crystal; symmetry; system; functional; remark; calculated VBM–CBM gap [eV]; expt.
In3Sc2Mg; P2/m; -; vdW-DF3-opt1; -; 0.00; -
Ni3Ba; R-3m; [0001] axis strained uniaxially by +2%; r²SCAN; -; 0.00; -
ScInN2; C2/m; +2.4% uniaxial strain along [001], other dimensions held; r²SCAN; -; 1.80; -
PtLa2Se; R-3m; -; HISS; -; 0.00; -
SrSeO4 (strontium selenate); I41/a; under biaxial strain of -2.25% in the (001) plane, other dimensions fixed; GGA-PBEsol; -; 3.82; -
rhombohedral aluminum carbide; -; [1-100] axis strained uniaxially by -3%; HSE06; -; 1.77; unstrained Al4C3 (R-3m): band gap 3.0 eV (approximate value)
MgYPdCu; F-43m; -; M06-SX; -; 0.00; -
Mg2Zn3Se5; R3m; -; DD-r2SCANH; -; 3.23; -
KAlTe2; C2/c; -; LDA; doubtful: it relaxed to a cell whose proportions differ from the given one's by over 8%; 1.91; -
Cd4TeO3; P-43m; -; HSE06; -; 0.00; -
Sc6AlGaSi4; C2/m; +1.6% biaxial strain in the (001) plane, other dimensions held; r²SCAN; -; 0.00; -
Cd4Hg2S3Se3; P3m1; -; GW (G0W0 from r2SCAN); -; 0.83; -